DFT results

At the r2SCAN-D4//ωB97X-D3(BJ) level, Cl⁻ formation from gaseous ZrCl$_2$(OH) by electron-induced ion-pair dissociation, leaving ZrCl(OH)⁺ (remark: not checked against measurements) shows a thermodynamic threshold (T = 0 K) of 8.47 eV.